Ni8Te (I4/mmm) / r2SCAN / volume: 11.5 Å^3/atom